DFT results

Within r2SCAN+rVV10, the reaction AlMe3 → AlMe2* + Me* (dissociative adsorption) on clean tantalum (110) surface (surface cell area 1.23 nm²) (remark: not checked against measurements) is found to have a ΔE_ads before reaction (negative if bound) of -2.15 eV, an overall reaction energy, from the separated reactants to the product of -2.92 eV and an energy of the product at the best site found, relative to the separated reactants of -2.98 eV.
Within HSE06-D3(BJ)//r2SCAN+rVV10, the reaction Si3H8(g) + H* → SiH3* + Si2H6(g) (exchange with a surface group; the two bonds swap partners) at a surface Sn atom next to Ge on Ge(001) surface with a 2×1 surface unit cell and H termination (surface cell area 2.56 nm²) (remark: not checked against measurements) is found to have a ΔE_ads before reaction (negative if bound) of -0.67 eV, an overall reaction energy, from separated reactants to separated products of -0.48 eV, a reaction energy excluding product desorption (separated reactants to adsorbed products) of -0.91 eV and a desorption energy of the volatile product of 0.43 eV.
The reaction As(CH3)3(g) → As(CH3)2* + CH3* (dissociative adsorption; As(CH3)2 goes to the P atom and CH3 to the In atom) at the two atoms of one dimer (bare In and bare P) on clean InP (001) 2×4 mixed-dimer structure (2.77 nm² surface cell) was studied in HSE06-D3(BJ)//r2SCAN+rVV10 (remark: not checked against measurements), where its pre-reaction adsorption energy (negative = energetically favorable) equals -1.04 eV and its ΔE from reactants at infinite separation to product equals -1.10 eV.
The reaction N-Zr(NMe2)3* + N2H4 → N-Zr(NMe2)2(NHNH2)* + HNMe2 (co-reactant's ligand exchange; following N-H* + Zr(NMe2)4 → N-Zr(NMe2)3* + HNMe2; the grafted Zr is bonded to one NH and one NH2 of the surface) on β-Si3N4(0001) surface with 6.0 NH2/nm² and 6.0 NH/nm² (1.50 nm² surface cell) was studied in r2SCAN+rVV10 (remark: not checked against measurements; includes a rearrangement of the surface), where its pre-reaction adsorption energy (negative = energetically favorable) equals -0.91 eV.
Within RPBE//r2SCAN+rVV10, the reaction SiHCl3 → SiHCl2* + Cl* (dissociative adsorption) on bare TiN(100) (1.16 nm² cell) (remark: not checked against measurements) is found to have a ΔE_ads before reaction (negative if bound) of -0.21 eV, an overall reaction energy, from the separated reactants to the product of -0.35 eV and an energy of the product at the best site found, relative to the separated reactants of -0.98 eV.
The etch step (*O)3Si(OH) + HF(g) → (*O)3SiF + H2O(g) (HF replacing OH) on amorphous SiO2 terminated with free OH groups at 1.4 per nm² (at the Si atom initially coordinated to four O atoms at 1.62, 1.64, 1.64 and 1.66 Å, breaking the 1.62 Å bond, 1.45 nm² supercell) was studied in RPBE//r2SCAN+rVV10 (remark: not checked against measurements; one patch of a glass that a learned potential made; one site of one small amorphous model; the surface is metastable, as it has a lower form), where its energy of adsorption before reaction (negative = favourable) equals -0.18 eV.
The reaction SbH3(g) → SbH2* + H* (dissociative adsorption) at the two atoms of one dimer (bare Ge and bare Ge) on clean Ge(001)-(2×1) surface (surface cell area 2.56 nm²) was studied in r2SCAN+rVV10 (remark: not checked against measurements), where its ΔE_ads before reaction (negative if bound) equals -0.82 eV and its overall reaction energy, from the separated reactants to the product equals -1.97 eV.
The reaction GeH3SiH3(g) + H* → SiH3* + GeH4(g) (exchange with a surface group; the molecule's Si atom gives one of its own H atoms to the leaving group, and takes the surface's) at a surface Si atom on hydrogen-passivated silicon (111) surface (1.15 nm² surface cell) was studied in RPBE//r2SCAN+rVV10 (remark: not checked against measurements), where its pre-reaction adsorption energy (negative = energetically favorable) equals 0.13 eV, its energy of the separated products relative to the separated reactants equals 0.05 eV, its energy change on going from infinitely separated reactants to surface-bound products, before any desorb equals 0.16 eV and its energy of desorption of the volatile reaction product equals -0.11 eV.
Within r2SCAN+rVV10, the reaction Cl(g) + H* → HCl(g) (abstraction by a radical) at a surface Si atom on 3C-SiC(001)-2×1:H (surface cell area 1.52 nm²) (remark: not checked against measurements; an electron probably moves on adsorption; the surface has already gained unpaired spins) is found to have a ΔE_ads before reaction (negative if bound) of -1.35 eV.
The reaction H2(g) + Cl* → H* + HCl(g) (exchange with a surface group; the molecule's H atom bonds to the surface group's Cl atom, and the rest of the molecule stays on the surface) at a surface Al atom on otherwise uncovered (110) surface of AlAs (next to an H-covered As atom, in-plane cell area 1.36 nm²) was studied in r2SCAN+rVV10 (remark: not checked against measurements), where its ΔE_ads before reaction (negative if bound) equals -0.15 eV and its overall reaction energy, from separated reactants to separated products equals 1.60 eV.
Within RPBE//r2SCAN+rVV10, the reaction NH3(g) + CH3* → NH2* + CH4(g) (exchange with a surface group; the molecule's H atom bonds to the surface group's C atom, and the rest of the molecule stays on the surface) at a surface Ga atom on otherwise hydrogen-covered (0001) face of GaN subjected to +3.0% strain parallel to the surface (0.75 ML H coverage, H on an adjacent Ga, 1.11 nm² surface cell) (remark: not checked against measurements) is found to have a ΔE_ads before reaction (negative if bound) of -1.13 eV, an overall reaction energy, from separated reactants to separated products of -0.47 eV, a reaction energy excluding product desorption (separated reactants to adsorbed products) of -0.06 eV and a desorption energy of the volatile product of -0.42 eV.
The reaction H2S → SH* + H* (dissociative adsorption) on (110) face of tungsten with 0.5 monolayer of atomic oxygen in a (2×1) superstructure on threefold-coordinated hollow sites (surface cell area 1.13 nm²) was studied in RPBE//r2SCAN+rVV10 (remark: not checked against measurements), where its ΔE_ads before reaction (negative if bound) equals -0.08 eV, its overall reaction energy, from the separated reactants to the product equals -1.10 eV and its energy of the product at the best site found, relative to the separated reactants equals -1.17 eV.
Within rev-vdW-DF2//r2SCAN+rVV10, the reaction CoCp(CO)2 → Co(C5H5)(CO)* + CO* (dissociative adsorption) on clean nickel (111) surface (surface cell area 0.83 nm²) (remark: not checked against measurements) is found to have a ΔE_ads before reaction (negative if bound) of -2.40 eV, an overall reaction energy, from the separated reactants to the product of -2.95 eV and an energy of the product at the best site found, relative to the separated reactants of -3.08 eV.
The etch step F2(g) → F (on a further Ge and a further Ge) + F (on the site's neighbour Ge), with the surface's Ge-Ge parted (the first reaction of F2 near the Si-Ge back bond of (*Ge)(*GeF)(*Si)SiF) on F-terminated Si0.5Ge0.5(100)-(2×1) with one F per dimer atom (near the site: one Ge that starts bonded to Si at 2.39, Ge at 2.44, Ge at 2.44 and Ge at 2.45 Å, 1.22 nm² cell) was studied in r2SCAN+rVV10 (remark: not checked against measurements; one random arrangement of the alloy), where its energy of adsorption before reaction (negative = favourable) equals -0.29 eV and its energy of the product state with respect to the non-interacting reactants equals -4.75 eV.
Within r2SCAN+rVV10, the reaction S-H* + SiH3(NiPr2) → S-SiH3* + HNiPr2 (first ligand exchange) on sphalerite-type ZnS(110) carrying one H2S per surface Zn atom, one in three dissociated to SH and H (surface cell area 1.22 nm²) (remark: not checked against measurements; the reference surface relaxed to a lower form) is found to have a ΔE_ads before reaction (negative if bound) of -0.47 eV, an overall reaction energy, from separated reactants to separated products of 0.53 eV, a reaction energy from separated reactants to separated products, best site found of -0.42 eV, a reaction energy excluding product desorption (separated reactants to adsorbed products) of -0.67 eV and a desorption energy of the volatile product of 1.19 eV.
Within HSE06-D3(BJ)//r2SCAN+rVV10, the reaction GaCl3(g) → GaCl2* + Cl* (dissociative adsorption; GaCl2 goes to the As atom and Cl to the In atom) at two bonded surface atoms (bare In and bare As) on unpassivated clean InAs(110) surface (surface cell area 1.57 nm²) (remark: not checked against measurements) is found to have a ΔE_ads before reaction (negative if bound) of -2.50 eV and an overall reaction energy, from the separated reactants to the product of -2.00 eV.